DFT results

formula & case & method & remark & quadrupole coupling C_Q of ¹⁷O [MHz] \\
\hline
a-In–Ga–Zn–O with cation ratio In:Ga:Zn = 2:1:3 & O atom (bonded to 4 In; 2.99 Å from the defect) at interstitial H (charge +1; as a hydroxyl; nearest metals Zn at 2.5 Å, Zn at 2.5 Å, Zn at 2.6 Å, In at 2.7 Å and In at 3.2 Å) & HSE06 on r2SCAN geometries & such values missed their lab check; a learned potential made the glass; includes a lasting rearrangement of the glass & 2.79 \\
amorphous Ga-Zn mixed oxide with a molar Ga-to-Zn ratio of 1:5 & O atom (bonded to 4 Zn; 2.71 Å from the defect) at an O vacancy with one H 2.4 Å away (charge -1; as H on metal; the missing O was bonded to 4 Zn; the metals nearest to the vacant site are Zn at 1.6 Å, Zn at 1.6 Å, Zn at 1.8 Å, Zn at 2.3 Å and Zn at 3.2 Å) & LAK on r2SCAN geometries & such values missed their lab check; a learned potential made the glass; the structure isn't a minimum in HSE06; it may ionize in a larger cell; metals trap two of the electrons, and in HSE06 such forms are almost never as stable as charge +1 & 3.21 \\
a-In–Ga–Zn–O with cation ratio In:Ga:Zn = 5:1:6 & O atom (bonded to 1 In and 2 Zn; to 2 In and 2 Zn without the defect; 3.49 Å from the defect) at an O vacancy with one H 3.2 Å away (charge -1; as H on metal; the missing O was bonded to 1 In, 1 Ga and 1 Zn; the metals nearest to the vacant site are In at 1.7 Å, In at 2.0 Å, In at 2.3 Å, Zn at 2.3 Å and Zn at 3.7 Å) & HSE06 on r2SCAN geometries & such values missed their lab check; a learned potential made the glass; the structure isn't a minimum in HSE06; metals trap two of the electrons, and in HSE06 such forms are almost never as stable as charge +1 & 2.91 \\
a-In–Ga–Zn–O with cation ratio In:Ga:Zn = 1:4:1 & O atom (bonded to 2 Ga and 1 Zn; 3.77 Å from the defect) at an O vacancy holding two H (charge +2; as one H on metal and a hydroxyl; the missing O was bonded to 2 Ga and 1 Zn; nearest metals Ga at 1.9 Å, Ga at 2.2 Å, Zn at 2.6 Å, Ga at 3.0 Å and Ga at 3.6 Å) & HSE06 on r2SCAN geometries & such values missed their lab check; a learned potential made the glass & 5.47 \\